LaGdSiO5 [P21/c], site: Gd by r2SCAN+U ΔSCF, scaled to measurement → E_abs(Ce³⁺, lowest 4f→5d) 3.37 eV, Ce³⁺ 5d → 4f emission band position 3.08 eV
LiGdSi2N4 [I-4] by r2SCAN+U ΔSCF, scaled to measurement → E_abs(Ce³⁺, lowest 4f→5d) 2.81 eV, Ce³⁺ 5d → 4f emission band position 2.67 eV